DFT results

orthorhombic lutetium tungstate / HSE06 / theoretical band gap: 6.23 eV
Ga2Te in P42/ncm, #138 / r2SCANh / theoretical band gap: 0.95 eV
Hg2GaTe3I in Cm, #8 / DD-r2SCANH with spin-orbit coupling / theoretical band gap: 1.55 eV
Zn2SbI in I-42d, #122 / r2SCAN / theoretical band gap: 1.64 eV
MgZn2P2 in Fdd2, #43 / r2SCAN+rVV10 / theoretical band gap: 0.46 eV
(SF3)(BF4) in I23 / HSE06 / theoretical band gap: 7.87 eV
SnGeSeS in R3m, #160 / HSE06 / theoretical band gap: 0.44 eV
TlBaTiTaO6 in R3m, #160 / r2SCANh / theoretical band gap: 2.15 eV